{"compound": "K2NiF4-type rubidium tetrafluorozincate", "space_group": "I4/mmm", "method": "r2SCAN+rVV10", "net spin moment [Bohr magnetons per atom]": 0.0}
{"compound": "Rb2Ac3AsS4", "space_group": "R-3m", "method": "r2SCAN+rVV10", "net spin moment [Bohr magnetons per atom]": 0.0}
{"compound": "orthorhombic Pb2HfF8", "space_group": "Pnma", "method": "HSE06", "net spin moment [Bohr magnetons per atom]": 0.0}
{"compound": "orthorhombic TaCoNi", "space_group": "Imma", "method": "r2SCAN", "net spin moment [Bohr magnetons per atom]": 0.0}
{"compound": "orthorhombic ZrTiB4", "space_group": "Cmmm", "method": "r2SCAN", "net spin moment [Bohr magnetons per atom]": 0.0}
{"compound": "tetragonal Mn3P", "space_group": "I-4", "method": "r2SCAN", "net spin moment [Bohr magnetons per atom]": 0.0}
{"compound": "LuOsB2", "space_group": "Pnma", "method": "r2SCAN", "net spin moment [Bohr magnetons per atom]": 0.0}
{"compound": "rhombohedral W2FeB6", "space_group": "R-3m", "method": "r2SCAN", "net spin moment [Bohr magnetons per atom]": 0.0}
{"compound": "ScPtAl", "space_group": "Pnma", "method": "PBEsol", "net spin moment [Bohr magnetons per atom]": 0.0}
{"compound": "tetragonal CrRuO4", "space_group": "P-42_1m", "method": "r2SCAN+U", "net spin moment [Bohr magnetons per atom]": 0.0}
{"compound": "monoclinic Li2Mg2HfO5", "space_group": "C2/m", "method": "r2SCAN", "net spin moment [Bohr magnetons per atom]": 0.0}
{"compound": "orthorhombic Cs2AgCuO4", "space_group": "Amm2", "method": "r2SCAN+rVV10", "net spin moment [Bohr magnetons per atom]": 0.0}
{"compound": "tetragonal ThFeGe", "space_group": "I4_1md", "method": "r2SCAN", "net spin moment [Bohr magnetons per atom]": 0.0}
{"compound": "monoclinic KTaS3", "space_group": "P2_1", "method": "r2SCAN+rVV10", "net spin moment [Bohr magnetons per atom]": 0.0}
{"compound": "trigonal CsLuO2", "space_group": "P3_121", "method": "r2SCAN", "net spin moment [Bohr magnetons per atom]": 0.0}
{"compound": "hexagonal ZrNi3B2", "space_group": "P6/mmm", "method": "r2SCAN", "net spin moment [Bohr magnetons per atom]": 0.3}
{"compound": "monoclinic Na2CuMnF6", "space_group": "P2_1/c", "method": "r2SCAN", "remark": "the magnetic order is undecided", "net spin moment [Bohr magnetons per atom]": 0.4}
{"compound": "trigonal Be3SeS2", "space_group": "P3m1", "method": "r2SCAN", "net spin moment [Bohr magnetons per atom]": 0.0}
{"compound": "monoclinic LaAc3Fe4O12", "space_group": "C2/m", "method": "r2SCAN+U", "net spin moment [Bohr magnetons per atom]": 0.0}
{"compound": "hexagonal Be3Ti2N4", "space_group": "P6_3/mmc", "method": "r2SCAN", "net spin moment [Bohr magnetons per atom]": 0.0}
{"compound": "cubic ScCo3B", "space_group": "Pm-3m", "method": "PBE", "net spin moment [Bohr magnetons per atom]": 0.2}
{"compound": "V4ReGaC4", "space_group": "P-6m2", "method": "r2SCAN", "net spin moment [Bohr magnetons per atom]": 0.0}
{"compound": "cubic LiAg3TiTe4", "space_group": "P-43m", "method": "r2SCAN+rVV10", "net spin moment [Bohr magnetons per atom]": 0.0}
{"compound": "Li3GaSn2", "space_group": "I41/amd", "method": "r2SCAN", "net spin moment [Bohr magnetons per atom]": 0.0}